Computed values

r²SCAN gives Ba4Cu2O9Sc2 [Fmmm] a hole mass (along c) of 1.4 m_e, a hole mass (along a) of 3.4 m_e and a hole mass (along b) of 7.2 m_e.

r²SCAN gives Pd4Sc3 [R-3] a permittivity at 633 nm (ε1) of -0.90 and a permittivity at 633 nm (ε2) of 10.

r2SCAN+rVV10 gives DyS4SmTl2 [P2/m] a mean Bader charge (Tl) of 0.61 e, a mean Bader charge (Sm) of 1.93 e, a mean Bader charge (Dy) of 1.95 e and a mean Bader charge (S) of -1.28 e.

r2SCAN + SOC predicts that Mg2N4WZn [I-42m] has a valence spin splitting of 39 meV, a conduction spin splitting of 8 meV and a conduction spin splitting coefficient α of 0.29 eV Å.

r²SCAN gives YMg3Pt2 [C2/m] a width of hyperbolic range of 0.00 eV and a mean interband ε2 from 800 to 2500 nm of 45.

r2SCAN+U+rVV10 gives Li2Co(CO3)2·4H2O [C2/c] an energy above hull of 9 meV/atom and a density of 2.32 g/cm³.

r²SCAN gives CaMgGa4 [Immm] a nearest neighbours (Ga–Ga) of 2.61 Å, a nearest neighbours (Mg–Ga) of 2.87 Å and a nearest neighbours (Ca–Ga) of 3.00 Å.

r²SCAN predicts that ordered Ba0.25Ca0.75Pd2 [P3m1] has a volume of 19.6 Å³ per atom.